First-principles data

tetragonal TaWGeSi3 (P4mm, no. 99) / r²SCAN+SOC / average volume per atom 14 Å3/atom
trigonal MgCd2S3 (P3m1, no. 156) / HISS / computed Eg 3.0 eV
tetragonal Er2BiN2 (I4/mmm, no. 139) / DFT (PBEsol) / density of states N(E) averaged over approximately EF ± 0.2 eV 2.622 states/eV per atom / DOS spin polarization near EF -78.55 % / largest local spin magnetic moment μ_spin 2.711 μ_B
YMg2Si2 (C2/m) / DFT (r2SCAN) / bulk resistivity at room temperature 19 μΩ-cm
trigonal MgZn2SeTe2 (P3m1, no. 156), +3.6% uniaxial strain parallel to [0001] / revTPSS / average volume per atom 28 Å3/atom
SrAgBi (P-6m2) / DFT (r2SCAN) / min. optical phonon freq. at Γ (imag. as negative) 32.58 cm⁻¹
HfTiVN3 (P3m1) / PET-OMat-S (machine-learned potential) / min. optical phonon freq. at Γ (imag. as negative) 120.5 cm⁻¹
tetragonal Ca4ZnO5 (I4, no. 79), +3.6% shear deformation between [001] and [110] / r²SCAN+rVV10 / computed minimum direct band gap 3.807 eV
hexagonal NaGeAs (P6_3mc, no. 186) / DFT (r2SCAN) / reciprocal of the direction-averaged inverse hole effective mass 0.354 m0
CuAu2NiIn (P3m1) / DFT (PBEsol) / density ρ 12.33 g/cm3 / average nearest-neighbor distance ⟨dNN⟩ 2.568 Å / lattice parameter a 4.260 Å / cell length c 5.409 Å / average distance from the Ni site to its 8 nearest neighbors 2.764 Å
orthorhombic TaVIr2O8 (Immm, no. 71) / hybrid DFT (HSE06) / magnetic moment 0.0 μB/atom
trigonal Ga5AlSb5As (P3m1, no. 156) / MN12-SX / computed Eg 0.6 eV